First-principles data

compound, space group, case, method, remark, result
H-terminated Si(100)-(2×1) (one H per dimer atom), -, "O atom (in C4H10O2Sb; bonded to C and Sb; one of 2 alike) of the adsorbed product of the step Si-H* + Sb(OEt)3 → Si-Sb(OEt)2* + EtOH, θ = 0.85 nm⁻²", r²SCAN ΔSCF on r²SCAN+rVV10 geometries, not checked against measurements; the product may have lower forms, initial-state part of the O 1s shift (relative to O bonded to C and Sb in gaseous Sb(OEt)3) 0.28 eV
pristine (001) facet of m-HfO2, -, "O atom (bonded to O, and to 2 Hf of the surface) of intact adsorbed O3, θ = 0.95 nm⁻²", r²SCAN ΔSCF on r²SCAN+rVV10 geometries, "its lab check passed, but had no case like this; the surface is metastable, as it has a lower form; at best metastable, as a reacted form is lower; a bond of the surface opens", initial-state O 1s chemical shift referenced to the substrate signal 1.48 eV
tetragonal SrTiO3, I4/mcm, "Tc on Ti's site, charge +3, atom: O with 1 Tc at 1.86 Å, 1 Ti at 2.16 Å and 4 Sr at 2.75 to 2.90 Å, 1.9 Å from the defect", r²SCAN ΔSCF, such values missed their lab check, "O 1s BE shift due to initial-state effects, relative to the same lattice site in the pristine bulk 1.20 eV"
(0001)-oriented hexagonal La2O3 with a hydroxylated surface carrying 10.0 OH sites per nm², -, "surface O atom (bonded to H and 2 La, and to Ta of the adsorbate; donating an H bond to O; 0.1 Å below the adsorbate-free surface's top heavy atom) beside the adsorbed product of the step O-H* + O-Ta(NMe2)4* → (O)2Ta(NMe2)3* + HNMe2 (earlier: Ta(NMe2)5 binds at O-H and loses NMe2 as HNMe2), θ = 0.83 nm⁻²", r²SCAN ΔSCF on r²SCAN+rVV10 geometries, "its lab check passed, but had no case like this; one of several forms of this termination; the surface is metastable, as it has a lower form; the substrate's O line converged slowly; the product may have lower forms", initial-state O 1s chemical shift referenced to the substrate signal 1.45 eV
"silanol-terminated SiO2 (α-cristobalite, (101) face) with 4.9 single ≡Si–OH sites per nm²", -, "O atom (in H5O3Si2; bonded to H and O; accepting an H bond from O, donating an H bond to O) of the adsorbed product of the step O-SiH2(SiH3)* + O3 → O-SiH(SiH3)(OOOH)* (earlier: Si3H8 binds at O-H and loses SiH3 as SiH4), θ = 0.61 nm⁻²", r²SCAN ΔSCF on r²SCAN+rVV10 geometries, "its lab check passed, but had no case like this; the product may have lower forms", initial-state O 1s chemical shift referenced to the substrate signal 1.60 eV
pristine GaN(10-10), -, "O atom (in HO2; bonded to H and O, and to Ga of the surface; donating an H bond to N) of reacted H2O2 (split into HO2 (on Ga) and H (on N)), θ = 1.01 nm⁻²", r²SCAN ΔSCF on r²SCAN+rVV10 geometries, not checked against measurements; other products may be lower, initial-state contribution to the O 1s core-level shift relative to O bonded to H and O in gaseous H2O2 1.04 eV
hydroxylated (0001) surface of α-Al2O3 with a bridging OH density of 15.3 nm⁻², -, "O atom (in CH3O3S; bonded to S, and to Al of the surface; accepting an H bond from O) of the adsorbed product of the step OH* + MeSO3H → O3SMe* + H2O, θ = 0.73 nm⁻²", r²SCAN ΔSCF on r²SCAN+rVV10 geometries, not checked against measurements; the product may have lower forms, initial-state part of the O 1s shift (relative to O bonded to S in gaseous MeSO3H) -0.42 eV
Si4O5N2/Si(001), -, O atom (bonded to 2 Si at 1.62 to 1.65 Å with an angle of 168°; 4.4 Å from the defect's centre; 0.5 Å into the amorphous Si4O5N2 from the interface) at an O vacancy with added H (charge 0; spin moment 1 μB; 0.3 Å into the amorphous Si4O5N2 from the interface) in a stack, PBEsol ΔSCF on HSE06 geometries, atoms' shifts narrowly missed their lab check; one small model of the interface, "O 1s chemical shift due to initial-state effects, relative to the same atom in the defect-free system -0.02 eV; final-state term of ΔEB(O 1s) relative to the same atom in the defect-free model 0.00 eV"